First-principles data

At the RPBE level, a dangling bond of Ge3≡Ge• type near the Ge(001)/Al2O3 interface (0.7 Å into the Ge from interface 1, the upper (001) face of Ge against Al2O3, total charge 0, reaction: Ge-H + H′2 → Ge-H′ + HH′) (remark: one path at one site in one model; an end point may not be fully relaxed; more than one step, with one saddle converged; HSE06 and r2SCAN have different tops; not checked against measurements) shows a transition-state energy relative to the isolated neutral passivated site and gas-phase H2 of 1.26 eV.